DFT results

Calculations on the (001) surface of MnCoPt2Ni2 in P2/m (19.0 Å film) with HISS (remark: doubtful: it includes the strain energy of another functional's geometry) yield a specific surface energy of 1.36 J/m².